fcc Au(111)/cubic HfW<sub>2</sub>(111) interface | r2SCAN+rVV10 | ideal work of separation 4.40 J/m² | shortest interatomic distance across the interface 2.68 Å | V<sub>CPD</sub> 0.09 eV